We ran DFT-PBEsol on a Co-on-Cu substitution (6-fold site) in rhombohedral Cu₄GaP₁₀ in No. 160 (site fraction 1/8) and found that its near-Fermi-level density of states (DOS, window half-width ≈ 0.4 eV) is 0.350 states/eV per atom, its spin polarisation in the vicinity of the Fermi level is -2.56 %, its net spin magnetic moment per cell is 1.133 μB and its maximum local spin moment is 0.747 μB.
When the (101) facet of tetragonal ScTi₂Co₃ in No. 123 (11.3 Å thin film) is calculated with vdW-DF2, the near-Fermi-level density of states (DOS, window half-width ≈ 0.2 eV) is 1.058 states/eV per atom and the maximum local spin moment is 0.799 μB.
Experimentally, ZnN6 (phase not stated) has a formation enthalpy of 52 kcal/mol (298.15 K). When ZnN6 in C2 is calculated with DFT (LDA) (remark: doubtful: it includes the strain energy of another functional's geometry), the E_f is 0.11 eV per atom.
When a neutral C-site vacancy (site 5 of 6) in monoclinic Nb₃WV₂C₆ in No. 6 (pure-element reservoirs, 24-atom supercell) is calculated with DFT-r2SCAN, the defect formation enthalpy ΔH_f is -0.22 eV.
We ran DFT (LDA) on the (112̄0) facet of trigonal Al₂C in No. 164 (6.2 Å thin film) (remark: doubtful: it includes the strain energy of another functional's geometry) and found that its E_surf is 2.05 J m-2.
When tetragonal ordered Cd₀.₈Zn₀.₂S in No. 82 is calculated with PBEsol+D3, the E_f is -0.74 eV per atom.
When the (010) facet of MnP-type VS (6.3 Å thin film) is calculated with MACE-MPA-0 (machine-learned potential), the E_surf is 1.07 J m-2.
We ran DFT-r2SCAN on a neutral P vacancy (next to 7 Co and 2 Nb) in Nb2Co12P7 in P-6 (42-atom cell, from the pure elements) (remark: doubtful: it includes the strain energy of another functional's geometry) and found that its defect formation enthalpy ΔH_f is 3.50 eV.
We ran DFT-PBEsol on Al4Ga4SeSTe10 in P1 and found that its V/N is 29.6 Å^3/atom.
We ran DFT-r2SCAN on the (101̄0) facet of hexagonal LaIr in No. 194 (11.5 Å thin film) and found that its E_surf is 1.00 J m-2.
We ran DFT-PBEsol on the (112̄0) facet of rhombohedral CsLaTe₂ in No. 166 (9.4 Å thin film) and found that its ionization energy is 4.29 eV.
We ran PET-OMat-S (machine-learned potential) on an In-on-Pb substitution (site 2 of 3) in tetragonal Pb₆CdTe₇ in No. 139 (site fraction 1/12) and found that its ΔE_sub is 0.29 eV.
We ran PBEsol+DMFT on the (10-10) surface of Hf3Co2Zn3 in P-62m (5.8 Å film) and found that its calculated VBM–CBM gap is 0.00 eV.
We ran DFT-PBEsol on the (001) facet of orthorhombic Ti₂Ta₂Zn in No. 69 (11.0 Å thin film) and found that its work function is 4.97 eV.
When monoclinic Co₃NiSe₈ in No. 12 is calculated with rVV10, the near-Fermi-level density of states (DOS, window half-width ≈ 0.4 eV) is 0.680 states/eV per atom.
We ran DFT-r2SCAN on the (112̄0) facet of rhombohedral Ge₄C in No. 166 (7.4 Å thin film) and found that its work function is 4.76 eV.
We ran DFT-PBEsol on trigonal KScSe₂ in No. 164 and found that its E_f is -1.61 eV per atom.
We ran DFT-PBEsol on the (101̄0) facet of hexagonal Mg₃PdAl₃Ge₂ in No. 189 (17.5 Å thin film) and found that its E_surf is 0.99 J m-2.
When the (010) surface of InGaAs2 in Amm2 (8.2 Å film) is calculated with DFT-PBEsol, the mean nearest-neighbour distance is 2.596 Å, the slab thickness d between the centres of the outermost atoms is 5.800 Å and the minimum atomic pair distance r_min is 2.443 Å.
We ran DFT-r2SCAN on a neutral S-on-Cd antisite (site 5 of 6) in orthorhombic ordered CdS₀.₈₇₅Se₀.₁₂₅ in No. 25 (pure-element reservoirs, 32-atom supercell) and found that its defect formation enthalpy ΔH_f is 3.51 eV.
When trigonal Ba₃Hf₂VO₉ in No. 164 is calculated with PBEsol+DMFT, the maximum long-time d-shell magnetic moment in the paramagnetic phase is 0.980 μB and the largest instantaneous d-electron local moment is 1.527 μB.
When In2Al5P4As3 in R3m is calculated with DFT-r2SCAN, the cell length a is 4.010 Å and the c-axis length is 69.22 Å.
When CdMgZnO3 in Cmc21 is calculated with SCAN+rVV10, the conduction-band effective mass is 0.24 m0.
When a 2D form of monoclinic USb₂O₆ in No. 12 (1-layer-thick film) is calculated with r²SCAN+D3(BJ) (remark: doubtful), the conduction-band effective mass is 7.00 m0.
We ran DFT-r2SCAN on monoclinic InGa₂Al₂BAs₆ in No. 8 and found that its E_f is -0.33 eV per atom.
As measured, SnO2 (tetragonal, P42/mnm) has a formation enthalpy of -581 kJ/mol (293 K). When pyrite-type SnO₂ is calculated with DFT-PBEsol, the E_f is -1.70 eV per atom.
We ran mBEEF on the (010) surface of Ge4S2SeTe in P21/m (9.8 Å film) and found that its ionization energy is 4.93 eV.
We ran DFT-HSE06 on a neutral Mg-site vacancy in monoclinic Li₂MgIrO₄ in No. 10 (32-atom simulation cell) and found that its net spin magnetic moment per cell is 5.998 μB and its maximum local spin moment is 0.890 μB.
When FeSi-type PtAl is calculated with HSE03, the near-Fermi-level density of states (DOS, window half-width ≈ 0.4 eV) is 0.199 states/eV per atom.
When a Cs-on-Ba substitution in rhombohedral Ba₂LaTaO₆ in No. 148 (25% Cs substitution) is calculated with N12, the net spin magnetic moment per cell is 0.998 μB and the maximum local spin moment is 0.126 μB.
When the (010) facet of monoclinic Ag₃O₄ in No. 14 (4.6 Å thin film) is calculated with DFT (LDA), the work function is 6.73 eV.
When a P-on-S substitution (site 3 of 4) in orthorhombic TaNb₂ReS₈ in No. 44 (site fraction 1/16) is calculated with rVV10, the near-Fermi-level density of states (DOS, window half-width ≈ 0.4 eV) is 0.417 states/eV per atom.